DFT results

| Crystal | Space group | System | Method | Remark | Result | experiment |
|---|---|---|---|---|---|---|
| NaLa23V7O44(PO4) | P1, triclinic | - | HSE | - | ρ 5.72 g/cm^3; energy relative to competing phases 62 meV/atom | - |
| PtGaSi | R-3m, rhombohedral | - | r²SCAN | - | volume per atom 17 Å3/atom | - |
| LiB6N4 | P-3m1, trigonal | - | r²SCAN | - | net spin moment 0.0 Bohr magnetons per atom | - |
| Na2Sb2HTe2O12F | Imm2 | - | HSEsol | - | formation energy from the elements -1.4 eV per atom | - |
| FeInV2O8 | C2/m | - | r2SCAN+U | - | volume per atom 13 Å3/atom | - |
| LuThSi2 | C2/c, monoclinic | (001) facet | r²SCAN | - | work function φ 2.7 eV | - |
| NiAs-type PtBi | P6_3/mmc, hexagonal | (11-20) facet, sites: 2 | the study of adsorption in the RPA (on RPBE's orbitals and structures) | - | energy of on-top CO relative to the most favourable alternative site in the random-phase approximation 0.06 eV | - |
| Al23VTe14S22 | P1, triclinic | (100) facet | r2SCAN+rVV10 | - | γ_surf 0.6 J/m² | - |
| NiSeS | Pmn2_1, orthorhombic | (011) facet | r2SCAN+rVV10 | may be polar | γ_surf 0.8 J/m² | - |
| Ta5Ni13Pd2 | I4/m | - | r²SCAN | - | formation energy from the elements -0.3 eV per atom | - |
| Ta6Co8Be15 | Fm-3m, cubic | (210) facet, treated as non-magnetic | r²SCAN | - | γ_surf 3.0 J/m² | - |
| HgI2 | Ibam, orthorhombic | lithium at the mercury position (Li_Hg) | the study of a defect (r2SCAN+rVV10, against HSE06's band edges, with one trapped carrier's self-interaction removed) | - | defect formation energy E_f (EF at midgap, most favorable chemical potentials) 0.62 eV | - |
| CuZn22GaMo8N32 | Cm, monoclinic | - | r2SCANh | - | formation energy from the elements -0.3 eV per atom | - |
| Rb2Zn2O3 | C2/m | - | G0W0@r2SCAN, before the exciton | - | calculated G0W0 band gap without excitonic effects 3.66 eV | - |
| Rb2Pd3S4 | Fmmm, orthorhombic | - | r²SCAN | - | net spin moment 0.0 Bohr magnetons per atom | - |
| Hf2WSi2 | P4/mbm, tetragonal | (301) facet | r²SCAN | - | γ_surf 2.5 J/m² | - |
| Bi7Se11 | P-3m1 | - | r2SCAN+rVV10 | - | volume per atom 29 Å3/atom | - |
| ZnGa2SiAs4 | I-42m | - | r²SCAN | - | electron effective mass in the lightest direction 0.15 m₀; electron effective mass in the heaviest direction 0.16 m₀; energy separation to the next conduction band at the CBM 0.34 eV; minimum energy separation to the next conduction band for states near the CBM 0.27 eV; absolute CBM offset between spin channels 0.00 eV; smallest principal effective mass of holes 0.35 m₀ | - |
| Sr2MgN2 | I4/mmm, tetragonal | - | HSE | - | calculated band-gap energy 0.3 eV | - |
| Sr2Bi2O5 | Pnma | - | r2SCAN+rVV10 | - | modulus of rigidity 30 GPa; Young's modulus 76 GPa | - |
| Si15As16P2S15 | P1, triclinic | - | G0W0 with spin-orbit coupling | - | calculated band-gap energy 1.2 eV | - |
| HgGa2O4 | Pnma, orthorhombic | - | r²SCAN | - | ρ 8.07 g/cm^3; energy relative to competing phases 30 meV/atom; cohesive energy of the solid 4.04 eV per atom | - |
| Ba3LaPd4 | P2_1/m, monoclinic | - | r²SCAN | - | ρ 6.88 g/cm^3; energy relative to competing phases 14 meV/atom; cohesive energy of the solid 3.95 eV per atom; total DOS at the Fermi energy 0.41 per eV per atom | - |
| Fe2Co4ZnAl | P4/mmm, tetragonal | (113) facet | r²SCAN | - | γ_surf 2.4 J/m² | - |
| MoO3 | Fdd2, orthorhombic | - | r²SCAN | - | net spin moment 0.0 Bohr magnetons per atom | - |
| PdAlGe2Ir2Te3 | P2_1/c, monoclinic | - | r2SCAN+rVV10 | - | formation energy from the elements -0.5 eV per atom | - |
| alpha-InCl | P2_13, cubic | (210) facet | r2SCAN+rVV10 | - | γ_surf 0.2 J/m² | - |
| Bi4Si3O11(O2) | C2, monoclinic | - | HSE | - | formation energy from the elements -1.9 eV per atom | - |
| GdGe39SbTe8Se31 | P1, triclinic | - | r²SCAN | - | volume per atom 26 Å3/atom | - |
| Ta7MoN8 | Imm2 | - | r²SCAN | - | ρ 14.33 g/cm^3; energy relative to competing phases 30 meV/atom; cohesive energy of the solid 7.45 eV per atom; total DOS at the Fermi energy 0.11 per eV per atom | - |
| MgSe | Pm-3n | - | HSE | - | calculated smallest direct gap 3.36 eV; bandgap calculated with spin–orbit coupling (SOC) 3.31 eV | MgSe (zinc blende, F-43m): band gap = 4.05 eV (300 K); MgSe (zincblende, F-43m): band gap = 4.0 eV |
| Ag2Pt3HfSe6 | P-3m1, trigonal | - | r2SCAN+rVV10 | - | bulk elastic modulus 68 GPa | - |